| Formula | Space group | System | Functional | Remark | Result |
|---|---|---|---|---|---|
| Cr3Pt2Au3 | Cmmm | - | DFT (PBEsol) | not the ground state; doubtful: it relaxed to a cell whose proportions differ from the given one's by over 8% | volume 15.4 Å³/atom |
| Co3Sn2 | No. 12 | Sb_Sn defect (6-fold site), 1 in 12 | DFT (r2SCAN) | - | largest atomic spin magnetic moment 1.632 μ_B |